According to SevenNet-0 (machine-learned potential), YCu4Zn2 in I4/mmm (+2.25% biaxial strain in the (001) plane, other dimensions held) (remark: without LO-TO splitting) has a highest Γ-point phonon frequency of 236 cm⁻¹.